Simulation summary

hexagonal Sc4AlN3 (space group P6_3/mmc)
functional: HSE12s
density of states within about 0.4 eV of the Fermi level: 0.184 states/eV per atom
shear modulus (Hill average): 118.9 GPa
Young's modulus (Hill average): 283.3 GPa
elastic constant C11: 328.8 GPa
elastic constant C12: 86.48 GPa
elastic constant C13: 59.02 GPa

cubic ordered InSb0.75P0.25 (space group P-43m)
functional: DFT (PBEsol)
longitudinal speed of sound in a polycrystal: 3.717 km/s
transverse speed of sound in a polycrystal: 1.982 km/s
elastic Debye temperature: 207.2 K

(100) tetragonal Ru4FeIr4 surface (space group I4/mmm), 8.0 Å thick film
functional: hybrid DFT (HSE06)
magnetic moment: 0.59 μB/atom

KGaPo2 (space group I4/mcm), (100) surface, 8.7 Å film
functional: hybrid DFT (HSE06)
ionization potential: 5.44 eV

Ca2NCl (space group P63/mmc), neutral N vacancy, 32-atom cell, from the pure elements
functional: DFT (PBEsol)
formation energy: 3.90 eV

(100) tetragonal Ir2NiO6 surface (space group P4_2/mnm), 4.4 Å thick film
functional: DFT (r2SCAN)
density of states within about 0.2 eV of the Fermi level: 0.362 states/eV per atom
spin polarisation near the Fermi level: 19.04 %
largest spin moment on one atom: 1.503 μB

SbP5 (space group Cm), Ge substituting for P (site 2 of 5), 1 in 30
functional: DFT (LDA)
remark: doubtful: it includes the strain energy of another functional's geometry
substitution energy: -0.22 eV

(110) orthorhombic Bi3SbS6 surface (space group Cmc2_1), 8.5 Å thick film
functional: DFT (PBEsol)
surface energy: 0.20 J/m2

Hf2Mn3Ga (space group P63/mmc), (10-10) surface, 12.7 Å film
functional: HSEsol
work function: 4.18 eV

vanadium aluminum carbide, (11-20) surface slab, thickness: approx. 7 Å, indexing: ordered cell
functional: DFT (LDA)
calculated band gap: 0.00 eV

(110) tetragonal CaInN surface (space group P4/nmm), 10.2 Å thick film
functional: DFT (r2SCAN)
mean distance to the nearest neighbour: 2.175 Å
distance between the film's outermost nuclei: 8.299 Å
shortest distance between two atoms: 2.069 Å

rhombohedral AgSb2Te4 (space group R-3m)
functional: optB88-vdW
volume: 31.3 Å³/atom

(11-20) rhombohedral CdZn2S3 surface (space group R3m), 5.8 Å thick film
functional: HISS
calculated smallest direct gap: 3.828 eV

monoclinic Li8ZnCdN4 (space group P2/m)
functional: DFT (PBEsol)
density: 3.253 g/cm³
mean distance to the nearest neighbour: 1.994 Å
lattice constant a: 6.240 Å
lattice constant b: 3.597 Å
lattice constant c: 6.903 Å
β of the conventional cell: 107.6 °

tetragonal CaSc4Zn5 (space group P4/mmm)
functional: hybrid DFT (HSE06)
density of states within about 0.2 eV of the Fermi level: 0.529 states/eV per atom

monoclinic Ge2VF8 (space group C2/m), neutral F vacancy (Vac_F) (next to 1 Ge and 1 V), supercell of 33 atoms
functional: HSE06+D3(BJ)
net spin moment of the cell: 4 μB
largest spin moment on one atom: 1.301 μB